formula, space group, method, result
trigonal Ga5InN6, P-3m1, PET-OMAD-S (machine-learned potential), volume 9.9 Å³ per atom
tetragonal SnSiO4, I4_1md, TPSS, hole mass (harmonic mean over directions) 1.335 m_e